{"compound": "NaLiSnO3", "space_group": "C2", "method": "DFT-HSE06", "remark": "doubtful: it includes the strain energy of another functional's geometry", "ΔE_mix vs. C2/c Na2SnO3 and C2/c Li2SnO3 [meV per atom]": 44.07}